Simulation summary

We ran ωB97M-V/C-PCM//B3LYP-D4 on aqueous acid attack by H₃O⁺ on cluster-modeled SiO₂ (Si(OH)F₂-OSiH₃) with hydrolytic Si-O bond rupture (2 further explicit waters, etchant at 1 mol/L, associative path) (remark: this method missed its lab check; probably too high, as the hydronium must stay beside the bond) and found that its Gibbs energy of the reactant complex relative to the separated reactants (25 °C) is 33.9 kJ/mol, its Gibbs energy of the first transition state relative to the separated reactants (Si-O forms, 25 °C) is 64.4 kJ/mol, its Gibbs energy of the first intermediate relative to the separated reactants (adduct, 25 °C) is 62.6 kJ/mol, its Gibbs energy of the second transition state relative to the separated reactants (H transfer, 25 °C) is 85.3 kJ/mol, its Gibbs energy of the second intermediate relative to the separated reactants (adduct, 25 °C) is 77.1 kJ/mol and its Gibbs energy of the third transition state relative to the separated reactants (H transfer, 25 °C) is 84.0 kJ/mol.

We ran RPBE + defect scattering theory on interstitial O next to a vacancy of Lu in Al2Lu (space group Fd-3m) (remark: not checked against measurements) and found that its residual resistivity in the dilute limit is 39.4 μΩ cm per at.%.

We ran r²SCAN+rVV10//rev-vdW-DF2 on the reaction SiCl3CH3* → SiCl2CH3* + Cl* on Si-terminated Mo5Si3(110) (remark: not checked against measurements) and found that its reaction energy (each species adsorbed separately) is -1.32 eV.

When the reaction of SiH₂Cl₂ with CH₃C(O)OH to form SiHCl₂OC(CH₃)(O) and H₂ in the gas phase is calculated with ωB97M-V//ωB97X-D3(BJ), the reaction enthalpy at 298 K is -84.6 kJ/mol, the Gibbs energy of reaction at 100 °C and 1 bar is -67.9 kJ/mol, the Gibbs energy of reaction at 200 °C and 1 bar is -63.4 kJ/mol, the Gibbs energy of reaction at 300 °C and 1 bar is -59.2 kJ/mol and the Gibbs energy of reaction at 400 °C and 1 bar is -55.2 kJ/mol.

When a nearest-neighbor Ge_Al–Zr_Al pair in wurtzite aluminum nitride (charge -1, spin 1/2, about Cs symmetry, nucleus: N with 3 Al at 1.86 to 1.90 Å and 1 Ge at 2.00 Å, 2.95 Å from the atom with the most spin) is calculated with HSE06, the net p spin on the atom (in its PAW sphere) is 0.011 electrons.

When the reaction Si2H6* → 2 SiH3* on Co/Si-terminated CoSi(100) precovered with 3.2 Me-amd per nm² (1.56 nm² cell, Me-amd: N,N'-dimethylacetamidinate) is calculated with RPBE//rev-vdW-DF2 (remark: not checked against measurements; it may split as it lands; the layer has a lower arrangement that the search missed), the reaction energy (each species adsorbed separately) is -0.76 eV.

When an N dangling bond (backed by three Ga) near the interface of Al2SiO5 on GaN(0001) (1.1 Å into the GaN from interface 2, the N face, (000-1), of GaN against Al2SiO5, total charge +1, reaction: among the atoms of N-H + H on an anion, a step that breaks N-H and O-H and forms N-H and O-H) is calculated with HISS (remark: one path at one site in one model; a more direct path may be much lower; more than one step, with one saddle converged; not checked against measurements), the reverse barrier is 1.92 eV.

When the decomposition of surface-bound CH₃CH₂I to surface-bound C₂H₅ and I on Ru(0001) with 2.9 coadsorbed PF₃ per nm² (1.02 nm² cell) is calculated with rev-vdW-DF2 (remark: not checked against measurements), the reaction energy (each species adsorbed separately) is -1.55 eV.

We ran HSE06 on a Si dangling bond (backed by three Si) near the interface of SiO2 on Si0.75Ge0.25(001) strained to Si (0.8 Å into the Si0.75Ge0.25 from interface 2, total charge 0, reaction: Si• + HF → Si-F + H) (remark: one path at one site in one model; not checked against measurements) and found that its reaction energy from separated reactants to separated products is 0.45 eV.

When polar orthorhombic ZrO₂ (space group Pca2_1) with 3.12% of the cations replaced by Sc and 1.56% of the anions replaced by H (stress-free, one quasi-random Zr31ScO63H cell, single domain, axis 1 the long one and 3 along the polarization as counted from fluorite) is calculated with r2SCAN (remark: not checked against measurements), the elastic constant C44 is 84 GPa, the elastic constant C55 is 83 GPa and the elastic constant C66 is 118 GPa.

We ran B3LYP-D4/C-PCM with no outer waters on aqueous [Zr(C6H5O)(OH)(H2O)6]²⁺ (dodecahedral, singlet, ligand bound by 1 phenolic O; ligand, in any protonation state: phenolate) and found that its bond length from Zr to the ligand's phenolic O is 2.001 Å, its bond length from Zr to hydroxide is 1.998 Å, its shortest bond length from Zr to water is 2.290 Å and its longest bond length from Zr to water is 2.391 Å.

We ran RPBE on Mg adatom at a close-packed V(110) step (remark: the same calculation in r2SCAN+rVV10 missed its lab check on metal adatoms; the program warned about an electronic state) and found that its adsorption energy at the step's foot, from the free atom (negative if bound) is -1.944 eV.

We ran r2SCAN on an Al dangling bond (backed by three N) with added NH2 near the interface of Si3N4 on the polar faces of Al0.25Ga0.75N (0.7 Å into the Al0.25Ga0.75N from interface 1, the metal face, (0001), of Al0.25Ga0.75N against Si3N4) (remark: one site in one model; the site was built around H, so may be tight; a lower structure may be missing; its depth differs with its charge; not checked against measurements) and found that its passivation reaction energy (negative if exothermic) exchanging atoms with N2 molecules and H2 molecules (Fermi level at mid-gap of Al0.25Ga0.75N) is -1.03 eV and its passivation reaction energy (negative if exothermic) from NH3, releasing 1/2 H2 (Fermi level at mid-gap of Al0.25Ga0.75N) is -0.04 eV.

When gaseous P(vinyl) (name: vinylphosphorus) is calculated with binary-encounter-Bethe (BEB) theory on G0W0 levels//ωB97X-D3(BJ) (remark: this method missed its lab check), the peak total electron-impact ionization cross section is 9.08 Å².

We ran r²SCAN on r²SCAN+rVV10 geometries on an N atom (in C4H13N2OSn; bonded to 2 C and Sn, and to Zn of the surface) of the adsorbed product of the step O-Sn(NMe2)3* + H2O → O-Sn(NMe2)2(OH)* + HNMe2 (earlier: Sn(NMe2)4 binds at O-H and loses NMe2 as HNMe2) on hydroxylated wurtzite ZnO(0001) with a bridging OH density of 5.6 × 10¹⁴ cm⁻² (coverage 0.92 per nm²) (remark: the slab has an unscreened polarization field; the product may have lower forms) and found that its Bader charge of N (ground state) is -1.22 e, its Bader charge of N (with the core hole, counting its charge) is -1.19 e and its adsorbate's gain of Bader electrons with the core hole (which overstates the charge transfer) is 0.30.

We ran HSE06 ΔSCF on r²SCAN+rVV10 geometries on a surface O atom (bonded to 2 Zr, and to C of the adsorbate; level with the adsorbate-free surface's top heavy atom) beside intact adsorbed CF3COOH on clean m-ZrO₂(1̄11) (coverage 0.75 per nm²) (remark: its lab check passed, but had no case like this; at best metastable, as a reacted form is lower; a bond of the surface opens) and found that its core-level O 1s binding energy (from the vacuum level of the adsorbate-free surface, calibrated to one measured line) is 536.87 eV and its core-level O 1s binding-energy shift (relative to the substrate's own line) is 1.70 eV.